First-principles data

formula & space group & method & magnetic moment [μB per atom] \\
\hline
Li3Ga3Ge2Si & P-4m2 & r²SCAN & 0.00 \\